Compound  Symmetry  Functional  Result
Sr2BiF8  Immm  r2SCAN  theoretical density 5.81 g/cc
triclinic Au2 Br8 K1 Pu1  P1̄  r2SCAN+rVV10  magnetic moment 0.00 μB/atom
monoclinic Li2 Pb1 S1 Se3 Si1  Cm  HSE06  calculated E_gap 2.56 eV
Y2PS  P4/mmm  r2SCAN  interband contribution to ε2 at 0.5 eV 11; interband contribution to ε2 at 0.75 eV 5.7; interband contribution to ε2 at 1 eV 2.1; interband contribution to ε2 at 1.25 eV 1.1; interband contribution to ε2 at 1.5 eV 1.0; interband contribution to ε2 at 2 eV 1.5
WTeS  F-43m  r2SCAN  μ_0M_s 0.058 T; spin polarization at EF 25 %
ThSc3Ru4  R-3m  r2SCAN  Drude plasma energy ħΩ_p 3.90 eV; vF,rms 5.03 ×10⁵ m/s; ρ0λ product 17.1 ×10⁻¹⁶ Ω m²; lowest plasma frequency ωp 3.80 eV; largest principal value of ωp 3.94 eV; ρ0λ along the best axis 16.8 ×10⁻¹⁶ Ω m²
Sr4Au3Sn  Pmm2  r2SCAN  number of 5d electrons per gold atom in filled states 9.8; EF-referenced center of mass of the occupied Au 5d partial DOS -4.61 eV; number of 5s electrons per tin atom in filled states 1.7; EF-referenced center of mass of the occupied Sn 5s partial DOS -6.99 eV; number of 5p electrons per tin atom in filled states 3.9; EF-referenced center of mass of the occupied Sn 5p partial DOS -1.49 eV
cubic Fe4 Sb12 Sn1  Im3̄  r2SCAN  ⟨V_Bader⟩(Fe) 13.5 Å3; ⟨V_Bader⟩(Sn) 25.4 Å3; ⟨V_Bader⟩(Sb) 26.3 Å3
orthorhombic K1 Rb2 S4 V1  Pmmn  r2SCAN + SOC  valence-band spin splitting Δv 0.00 meV; VB spin-splitting coefficient α 0.00 eV Å; conduction band spin-splitting energy 0.00 meV; spin-splitting coefficient α for conduction electrons 0.00 eV Å
orthorhombic C₄H₄ClN₃  Cmce  r2SCAN+rVV10 shifted to the HSE06 gap  static refractive index n(0) 1.83; ε∞ 3.34; index of refraction at 589 nm 1.88; Δn (long-wavelength limit) 0.121; birefringence (λ = 589 nm) 0.136; Abbe number 19
monoclinic Au1 Ga1 Te1  P2₁/c  r2SCAN + SOC  valence-band spin splitting Δv 0.00 meV; VB spin-splitting coefficient α 0.00 eV Å; conduction band spin-splitting energy 0.00 meV; spin-splitting coefficient α for conduction electrons 0.00 eV Å
rhombohedral Bi1 Br6 K1 Tl2  R3  r2SCAN+rVV10  formation enthalpy -1.09 eV per atom
monoclinic Cu1 Eu1 H4 K1  P2₁/m  r2SCAN  electron effective mass mn* (density of states) 1.1 m_e; Nc at 300 K 3e+19 cm⁻³; separation between the lowest conduction band and the next one of the same spin 0.19 eV; separation between the spin-up and spin-down conduction band minima 0.40 eV; hole density-of-states effective mass 49 m_e; valence band effective density of states Nv at 300 K 8.7e+21 cm⁻³
LaBi  Fm-3m  r2SCAN+rVV10  small-sphere absorption in water over the 400–700 nm range 10 μm²/μm³; small-sphere absorption in water over the 700–1350 nm range 4.6 μm²/μm³
tetragonal Cu1 Ga2 La1 Pd1  I4̄m2  r2SCAN  average La Bader charge 1.58 e; average Pd Bader charge -0.89 e; average Cu Bader charge -0.38 e; average Ga Bader charge -0.15 e
trigonal Au2 K1 Rb1 Te2  P3̄m1  HSE06  calculated E_gap 0.00 eV